Simulation summary

Within r2SCAN+rVV10, beryllium diboride (F-43m) is found to have a V/N of 6.7 Å³ per atom.